[r2SCAN+U] FeMnF6 in P21/c (remark: the magnetic order is undecided): largest local moment = 4.09 μB, saturation magnetisation μ_0M_s = 0.46 T, energy by which FM order is favored over the best competing order = -52 meV per magnetic atom
[DFT-r2SCAN] Y2NiRh in Fm-3m: theoretical density = 7.19 g/cm³, crystal binding energy relative to isolated atoms = 5.17 eV per atom, DOS(EF) = 0.53 per eV per atom
[r2SCAN+rVV10] VMnOF3 in Amm2: volume per atom = 12 Å³ per atom
[r2SCAN+rVV10] Bi2HgRa2 in Ibam: modulus of rigidity = 13 GPa, Young's modulus E = 35 GPa
[DFT-HSE06] Hf3Cs4Se14 in C2/c: calculated smallest direct gap = 2.49 eV
[DFT-PBE] LaWOs3B4 in Pc: magnetic moment = 0.0 Bohr magnetons per atom
[r2SCAN+rVV10] RbCuRu2O6 in P-1: theoretical density = 5.03 g/cm³, energy relative to the most stable decomposition products = 58 meV/atom, crystal binding energy relative to isolated atoms = 4.72 eV per atom
[DFT-r2SCAN] MnZnCs2F6 in P4/mmm: formation energy per atom = -2.9 eV per atom